Computed values

Sn₃NaP₃ (space group #26)
functional: r2SCAN
density: 4.15 g/cm³
energy above competing phases: 3 meV/atom
cohesive energy: 3.22 eV/atom

BeMnB₃ (space group #8)
functional: r2SCAN
bulk modulus: 242 GPa

TlNa₃F₆ (space group #159), gap: G0W0
functional: the Bethe-Salpeter equation (on r2SCAN's bands)
binding energy of the lowest singlet exciton by the Bethe-Salpeter equation: 2.212 eV
height of the first bright exciton above the lowest singlet: 285 meV
separation of the lowest singlet from the first that isn't dark: 0.000 meV
total oscillator strength of the first bright exciton: 0.15 per nm³
best-polarised oscillator strength of the first bright exciton: 0.2 per nm³
height of the lowest singlet exciton above the lowest triplet: 1023.7 meV

C15 V₂Zr (space group #227)
functional: PBEsol
formation energy: 0.04 eV/atom

Rb2AgVSe4 (space group Fddd)
functional: the Bethe-Salpeter equation (on r2SCAN's bands)
binding energy of the lowest singlet exciton by the Bethe-Salpeter equation: 0.818 eV
height of the first bright exciton above the lowest singlet: 218 meV
separation of the lowest singlet from the first that isn't dark: 206 meV
height of the lowest singlet exciton above the lowest triplet: 128.8 meV

Sc₇O₈ (space group #225)
functional: PBEsol
density: 4.38 g/cm³
energy above competing phases: 25 meV/atom
states at Fermi level: 0.31 per eV per atom

ZnB2O4 (space group I-4), temperature: 300, grain: 20, mass of: Zn, mass: 24.3
functional: Boltzmann equation in the hybrid HSE06, with Zn's mass set to 24.3
share of the lattice thermal conductivity that is tunnelling between modes at 300 K by the Boltzmann equation in HSE06, with one element's mass changed: 0.51 %
share of the heat-carrying phonons' scattering that is by four-phonon collisions at 300 K by the Boltzmann equation in HSE06, with one element's mass changed: 3.7 %
free path beyond which half of the heat is carried at 300 K by the Boltzmann equation in HSE06, with one element's mass changed: 166.3 nm
lattice thermal conductivity along a at 300 K by the Boltzmann equation in HSE06, with one element's mass changed: 42.04 W/(m K)
lattice thermal conductivity along b at 300 K by the Boltzmann equation in HSE06, with one element's mass changed: 42.04 W/(m K)
lattice thermal conductivity along c at 300 K by the Boltzmann equation in HSE06, with one element's mass changed: 42.93 W/(m K)

Al₃InSb₄ (space group #215)
functional: Boltzmann equation in r2SCAN+rVV10
share of the lattice thermal conductivity that is tunnelling between modes at 300 K by the Boltzmann equation in r2SCAN: 0.64 %
ratio of the best direction's lattice thermal conductivity to the worst's at 300 K by the Boltzmann equation in r2SCAN: 1.00
lattice thermal conductivity in its worst direction at 300 K by the Boltzmann equation in r2SCAN: 20.96 W/(m K)
mean width of the phonons, as a share of their frequency, in r2SCAN with dispersion forces at 300 K: 0.4 %
mean lattice thermal conductivity at 300 K by the Boltzmann equation in r2SCAN: 20.96 W/(m K)

ThYB₅ (111̄) (space group #7)
functional: r2SCAN
surface energy: 1.54 J/m2

TiGeO3 (space group R-3)
functional: r2SCANh
electronic permittivity: 4.90
lowest optical vibration at Γ: 44 cm⁻¹
highest vibration at Γ, with the longitudinal shift: 754 cm⁻¹

Ni₆CuO₁₂ (space group #2)
functional: r2SCAN
magnetic moment: 0.00 μB/atom

Ge₂SbO₆ (space group #136)
functional: r2SCAN+rVV10
magnetic moment: 0.00 μB/atom

Zr₆AsS₄ (space group #12), wavelength: 633, thickness: 10
functional: r2SCAN
least plasma energy over polarisations: 1.98 eV
ratio of the second-greatest to the greatest of the three principal plasma energies: 0.71
reflectance at 633 nm: 52 %
plasmonic quality −ε1/ε2 at 633 nm: 0.06
lightness L*: 74
redness a*: 1

Ta₃Hg₂Se₆ (space group #156)
functional: r2SCAN+rVV10
formation energy: -0.75 eV/atom

VTaNiO₆ (space group #12)
functional: derived from displacements and Berry phases for the dielectric response (r2SCAN)
lowest polar vibration: 117 cm⁻¹

Rb11Ag3O5 (space group R3m), wavelength: 633, thickness: 10
functional: r2SCAN
contrast of the reflectance between polarisations at 633 nm: 10 points